Calculated properties

We ran r2SCAN on TbCuB5O10 (space group Ibam) and found that its elastic modulus c44 is 146 GPa, its elastic modulus c55 is 34.5 GPa and its elastic modulus c66 is 21.9 GPa.
When Al₃NbTi₂ (space group Cmmm) is calculated with r2SCAN, the elastic modulus c44 is 128 GPa, the elastic modulus c55 is 128 GPa and the elastic modulus c66 is 104 GPa.
We ran r2SCAN+U on TaCrSr₄O₈ (space group Cmmm) and found that its elastic modulus c44 is 68.3 GPa, its elastic modulus c55 is 108 GPa and its elastic modulus c66 is 69.8 GPa.
We ran r2SCAN on BaB₄S₇ (space group Pmn2₁) and found that its elastic modulus c11 is 121 GPa, its elastic modulus c12 is 44.7 GPa, its elastic modulus c13 is 31.9 GPa, its elastic modulus c22 is 152 GPa, its elastic modulus c23 is 21.7 GPa and its elastic modulus c33 is 159 GPa.
We ran r2SCAN on TaRu2Pd (space group P4/mmm) and found that its elastic modulus c11 is 435 GPa, its elastic modulus c12 is 175 GPa, its elastic modulus c13 is 227 GPa, its elastic modulus c33 is 389 GPa, its elastic modulus c44 is 203 GPa and its elastic modulus c66 is 175 GPa.
When GaZnCuCo (space group P4mm) is calculated with r2SCAN, the elastic modulus c11 is 175 GPa, the elastic modulus c12 is 133 GPa, the elastic modulus c13 is 121 GPa, the elastic modulus c33 is 184 GPa, the elastic modulus c44 is 93.5 GPa and the elastic modulus c66 is 103 GPa.
When Al₄BaO₇ (space group Pnma) is calculated with r2SCAN, the elastic modulus c11 is 104 GPa, the elastic modulus c12 is 16.6 GPa, the elastic modulus c13 is 27.5 GPa, the elastic modulus c22 is 83.6 GPa, the elastic modulus c23 is -3.2 GPa and the elastic modulus c33 is 91.2 GPa.
When Hf2TaC2 (space group C2/c) is calculated with r2SCAN, the elastic modulus c44 is 134 GPa, the elastic modulus c55 is 187 GPa, the elastic modulus c66 is 112 GPa, the elastic modulus c15 is -30.2 GPa, the elastic modulus c25 is 3.5 GPa and the elastic modulus c35 is -3.2 GPa.
We ran r2SCAN+rVV10 on AlIn₂BiSe₆ (space group C2/c) and found that its elastic modulus c46 is 3.1 GPa.
We ran r2SCAN on Pt₄Pd₅Mg₂ (space group P1̄) and found that its elastic modulus c11 is 297 GPa, its elastic modulus c12 is 118 GPa, its elastic modulus c13 is 141 GPa, its elastic modulus c22 is 272 GPa, its elastic modulus c23 is 127 GPa and its elastic modulus c33 is 268 GPa.
We ran r2SCAN on Sn₂AgLi₂ (space group I4₁/amd) and found that its elastic modulus c11 is 86.6 GPa, its elastic modulus c12 is 18.7 GPa, its elastic modulus c13 is 40.1 GPa, its elastic modulus c33 is 62.2 GPa, its elastic modulus c44 is 34.8 GPa and its elastic modulus c66 is 14.0 GPa.
When Y3IrPt2In3 (space group P-62m) is calculated with r2SCAN, the elastic modulus c11 is 156 GPa, the elastic modulus c12 is 95.5 GPa, the elastic modulus c13 is 97.5 GPa, the elastic modulus c33 is 124 GPa and the elastic modulus c44 is 47.5 GPa.